First-principles data

Tb2Zr2O7 (terbium zirconium oxide) [Fd-3m] was studied in DFT (r2SCAN), where its volume per atom equals 13.2 A^3/atom.

Within DFT (r2SCAN), VFeH (vanadium iron hydride) [Pmma] is found to have a volume per atom of 8.9 A^3/atom.

Within DFT (r2SCAN), the Mg-Ta-Ru compound MgTaRu2 [Fm-3m] is found to have a shear modulus of 96 GPa and a Young's modulus of 251 GPa.

AgBiOSe [P4/nmm] was studied in r2SCAN+rVV10, where its minimum surface energy among terminations of the (001) plane equals 0.675 J m-2.

In experiments on ZnSe (F-43m), the band gap is 2.67 eV (cubic, 300 K). zinc-blende ZnSe [F-43m] was studied in evGW0, where its computed E_g equals 2.93 eV.

Li4NiFe3(PO4)4 [Pm] was studied in r2SCAN+U, where its bulk modulus B_0 equals 102 GPa.

Within DFT (PBEsol), Al2Ge2O7 [C2/c] is found to have a bulk modulus B_0 of 109 GPa.

Within the study of a defect in DD-RSH-CAM (with r2SCAN's lattice and size correction), the point defect F_i in Al4SnO7 (aluminum tin oxide) [Pmn2_1] is found to have an E_C − E_D (DD-RSH-CAM) of 3.68 eV, an acceptor charge transition level (CTL) of the defect above E_V in DD-RSH-CAM of 2.55 eV and a min(E_T − E_V, E_C − E_T) for the deepest defect level in DD-RSH-CAM of 2.55 eV.

Within r2SCAN+rVV10, a (10-10)-oriented α-Cs3Sb2Cl9 surface [P-3m1] is found to have an ionization potential of 5.38 eV.

Within DFT (r2SCAN), interstitial H in ScHf3N4 [Pm-3m] is found to have a binding energy of a single interstitial H atom of -1.53 eV, a volume occupied by a single inserted H atom of 3.3 Å³ and a total magnetic moment of the cell with one extra H atom relative to the pristine cell of 0.00 Bohr magnetons.

Within HSE06, as a correction to r2SCAN+rVV10, a (1 1 -1)-oriented Ag2HgSnTe3S surface [Cm] (remark: a learned potential puts a cut that couldn't be used 0.05 J/m² lower) is found to have a HSE06 ionisation potential (IP) of 5.37 eV and a HSE06 electron affinity of the most stable surface of 4.77 eV.

m-Ag2Mo2O7 was studied in DFT (r2SCAN), where its shear modulus equals 18 GPa and its Young's modulus equals 50 GPa.

As measured, OsPS (P21/c) has a density of 9.24 g/cm³ (arsenopyrite type, 298 K, X-ray density). OsPS [P2_1/c] was studied in r2SCAN+rVV10, where its crystallographic density D_x equals 9.29 g/cm3, its energy above the convex hull of competing phases equals 71 meV/atom and its cohesive energy of the solid equals 5.65 eV/atom.

Within r2SCAN+U, Sc3VO6 (scandium vanadium oxide) [Ia-3] (element: O) is found to have a surface V_O formation energy of 5.52 eV.

Within DFT (r2SCAN), the (1 3 1) surface plane of Mn-Fe compound Mn5Fe [Cmmm] is found to have a specific surface energy of 1.86 J m-2.

Within r2SCAN+rVV10, thenardite-type Cd2SiO4 is found to have a volume per atom of 12.4 A^3/atom.

Within G0W0 with the Bethe-Salpeter equation (from r2SCAN), ZrMo2O8 [Pmn21] is found to have a lowest direct exciton energy (G0W0+BSE) of 4.16 eV and a computed exciton binding energy included in the optical gap of 1.42 eV.

The (1 0 0) surface plane of V-Pt compound V7Pt [Im-3m] was studied in DFT (r2SCAN), where its specific surface energy equals 2.95 J m-2.

Within hybrid DFT (HSE06), Cd(SH)Br [Pmn2_1] is found to have a computed smallest direct gap of 3.03 eV and a computed SOC-corrected band gap of 2.89 eV.

the Zr-Ru-Ga compound Zr2RuGa3 [P6_3/mmc] was studied in DFT (r2SCAN), where its crystallographic density D_x equals 8.17 g/cm3, its energy above the convex hull of competing phases equals 26 meV/atom, its cohesive energy of the solid equals 5.02 eV/atom and its N(E_F) equals 0.53 per eV per atom.

Within r2SCAN+rVV10, a neutral O vacancy in AgFeMo2O8 [C2/c] (O-rich) is found to have a formation energy E_f of 3.14 eV.

MnB2O4 [Pbcn] was studied in r2SCAN+U, where its bulk modulus B_0 equals 77 GPa.

Within DFT (r2SCAN), the (101) surface of NbW7 [P4/mmm] is found to have a specific surface energy of 3.75 J m-2.

the Zr-Rh-Ga compound ZrRhGa [P-62m] was studied in DFT (r2SCAN), where its net magnetic moment μ equals 0.00 μ_B/atom.